Calculated properties

PBEsol run on Cu2HgSnS2Te2 (space group C2) finished: density of states within about 0.4 eV of the Fermi energy = 0.139 states/eV per atom, Voigt–Reuss–Hill shear modulus = 21.56 GPa, VRH Young's modulus = 57.88 GPa, Γ-point frequency of the computational cell's topmost phonon branch = 304.2 cm-1, isotropic Poisson ratio (VRH) = 0.342, longitudinal sound speed in the polycrystalline material = 3.745 km/s
PBEsol run on Ti4V4C3N (space group I4mm) finished: density of states within about 0.4 eV of the Fermi energy = 0.693 states/eV per atom, Voigt–Reuss–Hill shear modulus = 133.1 GPa, VRH Young's modulus = 333.8 GPa, C11 = 450.3 GPa, C12 = 114.9 GPa, C13 = 134.2 GPa
HSE06 run on In3AlN2Sb2 (space group Pm) finished: density of states within about 0.4 eV of the Fermi energy = 0.205 states/eV per atom
LDA run on SnPbGeSi (space group I212121) finished: density of states within about 0.4 eV of the Fermi energy = 0.151 states/eV per atom
r²SCAN run on PtAu3Al8 (space group Pm-3m) (remark: doubtful) finished: density of states within about 0.4 eV of the Fermi energy = 0.379 states/eV per atom, enthalpy of mixing ΔH_mix from the Fm-3m end members AuAl2 and PtAl2 = 1.888 meV atom⁻¹
PBEsol run on Au2InGaO4 (space group P-6m2) finished: density of states within about 0.4 eV of the Fermi energy = 0.173 states/eV per atom, Voigt–Reuss–Hill shear modulus = 41.55 GPa, VRH Young's modulus = 114.1 GPa, C11 = 189.4 GPa, C12 = 95.04 GPa, C13 = 118.0 GPa
r²SCAN run on white tin (elemental tin) finished: density of states within about 0.4 eV of the Fermi energy = 0.471 states/eV per atom
r²SCAN run on Sn3Ge4C3 (space group Cm) (remark: doubtful: the k-mesh, or the interpolation on it, may be too coarse) finished: density of states within about 0.4 eV of the Fermi energy = 0.214 states/eV per atom
PBEsol run on RuTaO4 (space group I4_1md) finished: density of states within about 0.4 eV of the Fermi energy = 0.368 states/eV per atom, degree of spin polarisation around EF = -0.78 %, maximum local spin moment = 0.416 μB
HSE06 run on YCuIn3 (space group Fmm2) finished: density of states within about 0.4 eV of the Fermi energy = 0.214 states/eV per atom
rMS-RPBEl run on Hf4PbGeAs6 (space group I-42m) finished: density of states within about 0.4 eV of the Fermi energy = 0.391 states/eV per atom
LDA run on TiCr5Se6 (space group P-31m) (remark: doubtful) finished: density of states within about 0.4 eV of the Fermi energy = 0.868 states/eV per atom, degree of spin polarisation around EF = 8.11 %, maximum local spin moment = 3.039 μB
PBEsol run on Ga3N2As (space group P3m1) finished: density of states within about 0.4 eV of the Fermi energy = 0.144 states/eV per atom
LDA run on Cr (space group Im-3m) finished: density of states within about 0.4 eV of the Fermi energy = 0.752 states/eV per atom, Voigt–Reuss–Hill shear modulus = 138.1 GPa, VRH Young's modulus = 359.5 GPa, C11 = 573.3 GPa, C12 = 165.1 GPa, C44 = 105.9 GPa; vs expt.: shear modulus = 121 GPa (treated as isotropic solid), Young's modulus = 279 GPa (bcc), C11 = 350 GPa (single crystal, 293 K), C12 = 67.8 GPa (single crystal, 293 K), C44 = 100.8 GPa (single crystal, 300 K)
mBEEF run on V2Cu3Pd3 (space group C222) (remark: not the ground state) finished: density of states within about 0.4 eV of the Fermi energy = 0.665 states/eV per atom, degree of spin polarisation around EF = 50.60 %, maximum local spin moment = 2.012 μB
PBEsol run on HfNbO4 (space group I4_1md) finished: density of states within about 0.4 eV of the Fermi energy = 0.506 states/eV per atom
HSE06 run on ZnAu (space group R-3m), 4/4 superlattice finished: density of states within about 0.4 eV of the Fermi energy = 0.263 states/eV per atom
r2SCAN+rVV10 run on W2Mo2SiGe7 (space group I4mm) finished: density of states within about 0.4 eV of the Fermi energy = 0.194 states/eV per atom
AM05 run on AgGeSiAs3 (space group P1) finished: density of states within about 0.4 eV of the Fermi energy = 0.166 states/eV per atom
HSE03 run on ScTe2 (space group C2/m) finished: density of states within about 0.4 eV of the Fermi energy = 0.290 states/eV per atom
r2SCAN+SOC run on Zr6Al2GaC3 (space group C2/m), (001) biaxial strain, ε∥ = -3%, ε⊥ = 0 finished: density of states within about 0.4 eV of the Fermi energy = 0.378 states/eV per atom, E(ε) − E(0) = 34.40 meV atom⁻¹, avg. in-plane stress (+ = tension) = -11.24 GPa
vdW-DF-cx run on VF3 (vanadium trifluoride) (space group Pm-3m) finished: density of states within about 0.4 eV of the Fermi energy = 0.594 states/eV per atom, degree of spin polarisation around EF = 99.99 %, maximum local spin moment = 1.844 μB
r²SCAN run on TiRhNi2 (space group P4/mmm) finished: density of states within about 0.4 eV of the Fermi energy = 0.516 states/eV per atom, degree of spin polarisation around EF = -47.53 %, Γ-point frequency of the computational cell's topmost phonon branch = 279.7 cm-1, maximum local spin moment = 0.406 μB
WC run on TaPt5 (space group P2/m) finished: density of states within about 0.4 eV of the Fermi energy = 0.722 states/eV per atom